Calculated properties

According to DFT (r2SCAN), As on C's site next to interstitial C in C in Fd-3m (charge 0, Cs symmetry, local vibrational mode: the 3rd highest of 4 found about its light atoms) (remark: the defect's name may not fit its relaxed structure; the defect has a further local mode, which wasn't calculated) has a displacement angle θ relative to ⟨110⟩ (defect C) of 3 °.